Calculated properties

cyclo[CH2CH2CH2CH2CH]* -> cyclo[CH2CH2CH2CHCH]* + H* on Si-terminated CoSi2(111)
functional: optB88-vdW//rev-vdW-DF2
remark: not checked against measurements
ΔE of reaction with adsorbates at infinite separation: 0.52 eV

clean (2×2)-reconstructed GaN(0001) with gallium adatoms, reaction SiH4(g) → SiH3* + H* (dissociative adsorption; SiH3 goes to the Ga adatom and H to the Ga rest atom) at an adatom and the nearest rest atom (bare Ga and bare Ga), lateral cell area of 1.05 nm²
functional: r²SCAN+rVV10
remark: not checked against measurements; other bonds change too; the product isn't quite the equation's
reaction energy with the separated reactants as the zero of energy, to the product: -1.38 eV

Ru(0001) with a terrace O density of 4.0 per nm², etch step *RuO + *O → RuO2(g) (the Ru is an adatom, and takes O from the terrace), A = 1.01 nm² per surface cell
functional: RPBE//r²SCAN+rVV10
remark: not checked against measurements
energy change of the surface reaction up to the adsorbed products, without desorption: 0.18 eV

amorphous Si3N4 with 4.3 NH2 and 4.3 NH per nm², reaction [C4H7O2]* + MoCl5 → Cl* + [C4H7O2]MoCl4 at a full inhibitor layer of butanoic acid (bound by nPrCOOH + NH2* → C4H7O2* + NH3; 4.3 per nm²), less one molecule per cell,, 1.16 nm² cell
functional: r²SCAN+rVV10
remark: not checked against measurements; its edge-sharing tetrahedra may be unusually reactive; one patch of a glass that a learned potential made; the slab has a lower form
reaction energy to the adsorbed products, relative to the separated reactants: -0.82 eV

hydrogenated amorphous silicon carbide (a-SiC:H, 42 at.% H, Si40C44H60 cell), reaction Si-H + NH3 → Si-NH2 + H2 of one molecule with one Si-H bond, attack at Si bearing 2 H and 2 C, leaving H attached to 1 Si, one 1.49 Å bond chosen as representative
functional: PBE0-D3(BJ) on r²SCAN+rVV10 geometries
remark: the same calculation in r2SCAN+rVV10 missed its lab check on reaction energies; the glass is a bond-switching model
reaction energy ΔE (from the isolated molecule and bare glass, byproduct released as gas, negative if favorable): 0.00 eV

reaction Mo(N(CH3)2)* + O* → Mo(CH3NCH2)* + OH* on Mo(110)
functional: RPBE//rev-vdW-DF2
remark: this method puts whole depositions too far uphill
ΔE of reaction with adsorbates at infinite separation: 0.56 eV

PO* + * → O* + P* on Al-terminated θ-CuAl2(001), with * a surface site
functional: r²SCAN+rVV10//rev-vdW-DF2
remark: not checked against measurements
ΔE of reaction with adsorbates at infinite separation: -1.88 eV

TiN(111) covered by a complete O layer continuing the N sublattice, with H on one third of the O atoms, reaction O-H* + RuCpEt(CO)2 → O-Ru(C5H5)(CO)2* + C2H6 (RuCpEt(CO)2 = dicarbonyl(cyclopentadienyl)(ethyl)ruthenium), slab cell with a surface area of 0.93 nm²
functional: r²SCAN+rVV10
remark: not checked against measurements
E(separated products) − E(separated reactants): -0.96 eV

the reaction NH3* → NH2* + H* on Rh(111) precovered with 3.0 CH2CHCH2 per nm², 1.01 nm² cell
functional: RPBE//rev-vdW-DF2
remark: not checked against measurements
ΔE of reaction with adsorbates at infinite separation: 0.23 eV

amorphous SiOCN with 11% H (modelled as Si40O40N18C10H14), reaction Si-N + H2 → Si-H + H-N of one molecule with one Si-N bond, at one 1.75 Å bond picked for a low product, with the attacked Si bonded to 2 O and 2 N, and the leaving N to 3 Si at angles of 125° and 126° to the bond
functional: PBE0-D3(BJ) on r²SCAN+rVV10 geometries
remark: the same calculation in r2SCAN+rVV10 missed its lab check on reaction energies; the glass is a bond-switching model
energy of the product minus that of the free molecule plus the empty glass: -0.31 eV

amorphous GeO2 network, reaction Ge-O + HF → Ge-F + H-O of one molecule with one Ge-O bond, one bond chosen as representative, 1.75 Å long, coordination 4 O at the attacked Ge and 2 Ge at the leaving O, angle at that O 132°
functional: PBE0-D3(BJ) on r²SCAN+rVV10 geometries
remark: the same calculation in r2SCAN+rVV10 missed its lab check on reaction energies; a learned potential made the glass; the attacked bond doesn't fully break
energy of the product minus that of the free molecule plus the empty glass: 0.05 eV

Si0.5Ge0.5(100) (2×1) reconstruction with one H on each atom of the dimers, etch step (*Si)2(*SiH)GeH + HCl(g) → (*Si)(*SiH)GeHCl + *SiH (HCl breaking the Ge-Si back bond), initial bond lengths at one Ge site: Ge–H 1.54 Å, Ge–Si 2.40, 2.41, 2.44 Å, cell area 1.22 nm²
functional: ωB97M-V//r²SCAN+rVV10
remark: not checked against measurements; one random arrangement of the alloy; other bonds change too
reaction energy with the separated reactants as the zero of energy: 1.63 eV

cleavage of oxygen from surface-bound MoO2, with MoO and O both staying adsorbed, on tetragonal MoSi2(112) terminated by silicon
functional: RPBE//rev-vdW-DF2
remark: this method puts whole depositions too far uphill
ΔE of reaction with adsorbates at infinite separation: 0.41 eV

amorphous-phase Al2O3, θ(F) = 7.2 nm⁻², ligand transfer F* + Si(CH3)4 → CH3* + SiF(CH3)3, which hands CH3 to a top Al atom (originally bonded to 2 O and 2 F), A = 1.11 nm² per surface cell
functional: RPBE//r²SCAN+rVV10
remark: not checked against measurements; one patch of a glass that a learned potential made; the product has a lower form; the surface is metastable, as it has a lower form
energy of reaction between the separated reactants and the separated products: 0.18 eV
product desorption energy: -0.48 eV

elementary step AlI3* + NiCl2* → AlClI3* + NiCl* on Al/Ni-terminated NiAl(110)
functional: rev-vdW-DF2
remark: this method puts whole depositions too far uphill; an adsorbate has partly split
ΔE of reaction with adsorbates at infinite separation: -0.33 eV

dissociation step *CH3C(O)2CHC(CH3)O → *CH3C(CH)O + *CH3C(O)O on the (111) facet of Cu
functional: r²SCAN+rVV10//rev-vdW-DF2
remark: not checked against measurements
ΔE of reaction with adsorbates at infinite separation: -0.72 eV

a-HfO2 with a surface OH coverage of 6.7 per nm², reaction O-H* + Hf(NMe2)4 → O-Hf(NMe2)3* + HNMe2 (Hf(NMe2)4 = tetrakis(dimethylamido)hafnium) at a full inhibitor layer of hexamethyldisilazane (bound by SiMe3(NHSiMe3) + H* → SiC3H9* + SiC3H11N; 2.5 per nm²), less one molecule per cell,, slab cell with a surface area of 1.19 nm²
functional: rev-vdW-DF2//r²SCAN+rVV10
remark: not checked against measurements; one patch of a glass that a learned potential made
reaction energy to the adsorbed products, relative to the separated reactants: -1.00 eV

amorphous SiO2 with 4.1 OH per nm², reaction toluidine → C7H8N* + H* (by N-H scission, opening one of the surface's Si-O bonds; toluidine = p-toluidine), 1.45 nm² cell
functional: rev-vdW-DF2//r²SCAN+rVV10
remark: not checked against measurements; one patch of a glass that a learned potential made; the slab has a lower form
reaction energy to the adsorbed products, relative to the separated reactants: -0.28 eV

amorphous In2O3 network, reaction In-O + HF → In-F + H-O of one molecule with one In-O bond, for one 2.18 Å bond chosen as representative, with 6 O around the In under attack and 4 In around the leaving O, at 102°, 104° and 128° to the bond
functional: rev-vdW-DF2 on r²SCAN+rVV10 geometries
remark: the same calculation in r2SCAN+rVV10 missed its lab check on reaction energies; a learned potential made the glass; other bonds change too; the search is unsure in glasses with a metal; the molecule falls apart with no barrier
energy of the product minus that of the free molecule plus the empty glass: 0.26 eV

RhF3(a) → RhF2(a) + F(a) on RhAl(110)-Al/Rh
functional: RPBE//rev-vdW-DF2
remark: this method puts whole depositions too far uphill
ΔE of reaction with adsorbates at infinite separation: -0.88 eV

otherwise clean Si0.75Ge0.25(001)-2×1, strained to the lattice of Si (−1.0%), reaction H* + H* → H2(g) (recombinative desorption) at the two atoms of one dimer (Si-H and Si-H), 2.36 nm² cell
functional: rev-vdW-DF2//r²SCAN+rVV10
remark: not checked against measurements; one random arrangement of the alloy
reaction energy with products at infinite separation: 1.74 eV
pre-desorption reaction energy (to adsorbed products): 1.67 eV
desorption energy of the gaseous product: 0.06 eV

the reaction CHOH* → COH* + H* on W(110)
functional: r²SCAN+rVV10//rev-vdW-DF2
remark: not checked against measurements
ΔE of reaction with adsorbates at infinite separation: -1.01 eV

loss of one O atom from adsorbed CO2 to the Ir(111) surface, leaving CO* and O*, at an oxygen precoverage of 9.7 atoms per nm², lateral cell area: 1.03 nm²
functional: r²SCAN+rVV10//rev-vdW-DF2
remark: not checked against measurements; the layer rearranges into a higher form than its reference, and a lower one may exist; the search may have missed a lower arrangement of the layer
ΔE of reaction with adsorbates at infinite separation: 0.79 eV

the reaction CHNH* → CH* + NH* on Al/Co-terminated CoAl(110)
functional: RPBE//rev-vdW-DF2
remark: not checked against measurements
ΔE of reaction with adsorbates at infinite separation: -0.19 eV